First-principles data

Q: What does r²SCAN+rVV10 give for a single Ge adatom on Ge(100)-(2×1), with one H on each dimer atom?
A: The dTS(ad–Ge), shortest, lowest-barrier hop is 2.34 Å, the height h at the TS of the most favorable hop, above the top atom of the clean surface is -0.36 Å, the Bader partial charge at the lowest-barrier hop's transition state is 0.12 e and the absolute Hirshfeld spin moment of the adatom at the saddle point of the easiest hop is 0.00 Bohr magnetons.